Computed values

r2SCAN on HSE06 geometries predicts that the N-S pair (N_i–S_C) in 4H-SiC in P6_3mc, #186 (4H polytype, charge 0, spin 1/2, on the hexagonal site of C, about C1 symmetry, nucleus: Si with 3 C at 1.84 to 1.88 Å, 1 S at 2.14 Å and 1 Si at 2.63 Å, with the most spin) (remark: this charge is never the stable one) has a net spin on the atom (in its Voronoi cell) of 0.251 electrons.